First-principles data

Ru2Al3 (space group I4/mmm), vacancy-mediated migration of La, substituting for Al, as a complex with a vacant Al site by RPBE on r2SCAN geometries (remark: not checked against measurements; activation energies built on it missed their lab check) -> migration barrier (within the (001) plane) 2.36 eV, upper bound on the migration barrier (in all three dimensions) 4.14 eV, top of the highest hop in which the guest moves (above the lowest guest-vacancy pair) 2.36 eV
surface-hydroxylated m-HfO2(-111) (2.3 OH_t and 2.3 OH_br per nm²), Si atom (bonded to 2 H, and to O and Hf of the surface) of intact adsorbed SiH2, adsorbed at an areal density of 0.76/nm² by r2SCAN ΔSCF on r2SCAN+rVV10 geometries (remark: not checked against measurements) -> core-level Si 2p3/2 binding-energy shift (relative to Si bonded to 2 H in gaseous SiH2) -3.38 eV, initial-state part of the Si 2p3/2 shift (relative to Si bonded to 2 H in gaseous SiH2) -1.09 eV, final-state (screening) part of the Si 2p3/2 shift (relative to Si bonded to 2 H in gaseous SiH2) -2.29 eV
a-In–Ga–Zn–O with cation ratio In:Ga:Zn = 1:1:4, Zn atom (bonded to 4 O; 3.36 Å from the defect) at an O vacancy (charge 0; the missing O was bonded to 1 Ga and 2 Zn; nearest metals Ga at 1.5 Å, Zn at 1.7 Å, Zn at 2.2 Å, Zn at 3.1 Å and Zn at 3.2 Å) by LAK on r2SCAN geometries (remark: such values missed their lab check; a learned potential made the glass) -> quadrupole coupling C_Q of ⁶⁷Zn 13.3 MHz
gas-phase dissociation PtCl2(cod)⁻ → PtCl2⁻ + cod, cod: 1,5-cyclooctadiene by ωB97M-V//ωB97X-D3(BJ) (remark: not checked against measurements; far from the other functionals) -> dissociation energy at 0 K 0.93 eV
Zr(NH2)3Cl + NH3 → Zr(NH2)4 + HCl (gas-phase protonolysis) by collision-limit rate theory on ωB97M-V//ωB97X-D3(BJ) (remark: this method missed its lab check on rates; no saddle was found, and the real rate may be far lower) -> log10 of an upper bound on the rate constant in cm³ molecule⁻¹ s⁻¹ (100 °C, high-pressure limit) -24.7, log10 of an upper bound on the rate constant in cm³ molecule⁻¹ s⁻¹ (200 °C, high-pressure limit) -21.3, log10 of an upper bound on the rate constant in cm³ molecule⁻¹ s⁻¹ (300 °C, high-pressure limit) -19.1, log10 of an upper bound on the rate constant in cm³ molecule⁻¹ s⁻¹ (400 °C, high-pressure limit) -17.5
R-type (parallel) bilayer GaSe sliding from the AbbA BccB state to the AbbA CaaC state, 8 GPa pressure applied perpendicular to the layers, first letter is the lowest site, anion sites in capitals by r2SCAN+rVV10 (remark: not checked against measurements) -> lattice constant (fixed at the lone layer's) 3.751 Å, change in the electrostatic potential step (vacuum above minus below) 116.8 mV, switchable 2D polarization (half the magnitude of the change in the vertical dipole per area) 0.517 pC/m, sliding barrier 79.51 meV per unit cell, sliding barrier per area 6.525 meV/Å², 2D elastic constant C11 of one layer 84.3 N/m
the product complex of the gas-phase silylation NbCp(CO)4 + SiH4 → Nb(SiH3)(CO)4 + CpH, singlet by PW6B95-D3(BJ)//ωB97X-D3(BJ) (remark: not checked against measurements) -> enthalpy at 298 K relative to the separated reactants 101.7 kJ/mol
oxygen vacancy with incorporated selenium near the interface between amorphous Al2O3 and the amorphous InGaZnO4 beneath it, z = 0.2 Å into amorphous InGaZnO4, with z = 0 at interface 1 by HISS (remark: one site in one model; a lower structure may be missing; its depth differs with its charge; not checked against measurements) -> binding energy (positive if bound) relative to a free Se atom (charge +2 before and after) 1.37 eV
SiH3N(CH3)2 adsorbed on Si-terminated NbSi2(10-12) precovered with 7.8 CH3 per nm², 1.53 nm² cell by optB88-vdW//rev-vdW-DF2 (remark: the same calculation in rev-vdW-DF2 missed its lab check on clean surfaces; the surface itself rearranges; an adsorbed state may be short-lived; it may split as it lands; may include a further rebuilding of the surface; it binds differently on the clean surface) -> change in adsorption energy from the clean surface (positive if weaker) 1.03 eV
reaction Hf(N(CH3)2)3(NH3)(Cp)* → Hf(N(CH3)2)2(NH3)(Cp)* + N(CH3)2* on Hf/N-terminated HfN(100) by harmonic transition-state theory on r2SCAN+rVV10//rev-vdW-DF2 (remark: the same calculation in rev-vdW-DF2 missed its lab check on barriers) -> log10 of the forward rate constant in s⁻¹ (200 °C) 7.6, log10 of the forward rate constant in s⁻¹ (300 °C) 8.5, log10 of the forward rate constant in s⁻¹ (400 °C) 9.2, log10 of the backward rate constant in s⁻¹ (300 °C, per site at unit coverages) -0.4
OsAl (space group Pm-3m), vacancy-mediated migration of Sn, Os sublattice, paired with V_Os, rich limits at the elemental references or the onset of spontaneous vacancy formation, other compounds not considered by RPBE on r2SCAN geometries (remark: the same calculation in r2SCAN missed its lab check; an upper bound; diffusion in real samples may be far faster) -> activation energy of diffusion with equilibrium vacancies (Os-rich) 3.94 eV, activation energy of diffusion with equilibrium vacancies (Al-rich) 3.21 eV
zinc-blende InP (space group F-43m), Ti migration by the interstitial mechanism, path: the lowest for long-range travel, charge +4 by r²SCAN -> migration barrier 2.21 eV